First-principles data

| Compound | Case | Method | Remark | IR intensity per cell with the field normal to the surface [km/mol] |
|---|---|---|---|---|
| low-cristobalite SiO$_2$(101) (single-silanol coverage: 4.9 nm⁻²) | band of the O-H stretch of weakly hydrogen-bonded OH bonded to Si (the higher in wavenumber of 2 such; one mode per cell) at the reacting site after the step Hf-O-H* + HfCl4 → Hf-O-HfCl3* + HCl (earlier: HfCl4 binds at O-H and loses Cl as HCl, then H2O replaces the grafted group's Cl with OH, releasing HCl (three times)), 1.6 nm² per periodic cell | r2SCAN+rVV10 | not checked against measurements; the product may have lower forms | 160 |
| Si(111) slab bearing a single chemisorbed CH$_3$ on every top-layer atom | band of the umbrella of CH3 bonded to Si (9 modes per cell), 1.2 nm² per periodic cell | rev-vdW-DF2 | not checked against measurements | 42 |